RPBE-D3//r²SCAN+rVV10 gives N2 adsorbed on fluorinated bixbyite Y2O3(111), with 3.1 bridging F per nm² (coverage 0.52 per nm², intact) (remark: not checked against measurements) an E_ads (negative for stable adsorption) of -0.24 eV.
r²SCAN+rVV10 gives the reaction Ge-S + H2S → Ge-SH + H-S of one molecule with one Ge-S bond in vitreous GeS2 (in the reactant complex for cleavage of one typical Ge–S bond (length 2.26 Å, Ge–S–Ge angle 82°, Ge center bound to 4 S, departing S to 2 Ge)) (remark: a learned potential made the glass) a Ge–S distance for the scissile bond (attacked to departing atom) of 2.27 Å, a separation between the Ge under attack and the incoming molecule's S of 3.99 Å, a S(molecule)–H(transferred) distance of 1.34 Å and a r(leaving S···transferred H) of 4.07 Å.